Computed values

crystal	symmetry	system	theory	remark	surface energy [J/m2]	experiment
(1 0 0)-oriented ZnCo2Sc2 surface	#71	t_film = 5.9 Å	PET-OMat-S (machine-learned potential)	-	1.59	-
CoAu2CuSn4	P3m1	(11-20) surface, 6.2 Å film	r2SCAN	-	0.96	-
ZrTiC2	R-3m	(11-20) surface, 9.5 Å film	LDA	doubtful: it includes the strain energy of another functional's geometry	3.69	-
(1 0 1)-oriented RhMo4V5 surface	#123	t_film = 11.9 Å	PBEsol	-	3.26	-
(1 0 1)-oriented RuCr2V3 surface	#123	t_film = 11.0 Å	r2SCAN	-	3.43	-
Nb3Ru	Immm	(010) surface, 9.0 Å film	optB88-vdW	doubtful: it includes the strain energy of another functional's geometry	2.42	-
(1 1 0)-oriented Au2YMg surface	#123	t_film = 9.6 Å	HSE06	doubtful: it includes the strain energy of another functional's geometry	0.88	-
(0 0 1)-oriented SnTe3 surface	#129	t_film = 12.9 Å	MS-PBEl	doubtful: it includes the strain energy of another functional's geometry	0.05	-
(1 0 0)-oriented rutile germania surface	-	t_film = 4.4 Å	PBEsol	-	1.00	-
(1 1 0)-oriented barium hexafluorozirconate surface	#67	t_film = 9.5 Å	r2SCAN+D3(BJ)-ATM	-	0.46	-
RhNbO4	I41md	(100) surface, 10.1 Å film	PBEsol	-	1.10	-
MnPd2Sn	Fm-3m	(110) surface, 8.9 Å film	r2SCAN+rVV10	-	1.36	-
(11-20)-oriented NbTiHfN3 surface	#156	t_film = 7.7 Å	HSE06	doubtful: it includes the strain energy of another functional's geometry	2.54	-
(0001)-oriented Mo6Ta surface	#166	t_film = 12.7 Å	r2SCAN	-	3.43	-
Zr4RuAlC2	P-6m2	(11-20) surface, 6.5 Å film	PBEsol	-	2.07	-
(1 0 0)-oriented ordered Mg0.4Cd0.2Zn0.4Se surface	#119	t_film = 6.2 Å	PBEsol+D3	doubtful: it includes the strain energy of another functional's geometry	0.69	-
(1 0 0)-oriented Sn4Rh surface	#125	t_film = 12.6 Å	LDA	doubtful: it includes the strain energy of another functional's geometry	1.16	-
(1 0 0)-oriented sodium tetraiodoaluminate surface	#82	t_film = 14.3 Å	HISS+SOC	doubtful: it includes the strain energy of another functional's geometry	0.02	-
(0001)-oriented Pt3MnSb8 surface	#148	t_film = 11.1 Å	MACE-MPA-0 (machine-learned potential)	not the ground state	0.78	-
(1 1 1)-oriented iron surface	#225	t_film = 5.9 Å	LDA	doubtful: it includes the strain energy of another functional's geometry	3.34	Fe (phase not stated): mean surface energy = 2 J/m² (high temperature, creep of wires)
(1 0 1)-oriented Cu5AgPt4 surface	#123	t_film = 5.4 Å	HISS	doubtful: it includes the strain energy of another functional's geometry	1.76	-
(1 1 0)-oriented AlAuTi surface	#216	t_film = 8.5 Å	r2SCAN	-	1.95	-
(1 1 0)-oriented L10 RhV surface	-	t_film = 9.5 Å	BEEF-vdW	doubtful: it includes the strain energy of another functional's geometry	2.51	-
Ti2Fe	I4/mmm	(001) surface, 9.4 Å film	r2SCAN+rVV10	doubtful	1.92	-